Formula; Symmetry; System; Functional; Computed band gap [eV]
SrZn2; -; film with its surfaces parallel to the (10-11) planes, thickness: approx. 14 Å; hybrid DFT (HSE06); 0.00
Ti4TaRu5; P4/mmm, no. 123; (110) slab, slab thickness = 8.7 Å; hybrid DFT (HSE06); 0.00